DFT results

YAuAl₃ (space group I4mm) | r2SCAN | unscreened Drude plasma frequency ħω_p 4.27 eV | lowest of the three principal unscreened plasma energies 3.53 eV | position of the lowest plasmon resonance 14.03 eV | LSPR quality factor −ε′/ε″ (λ = 633 nm) 0.06 | solar absorptance at zero transmittance 40 % | visible transmittance T_vis at a film thickness of 10 nm 18 %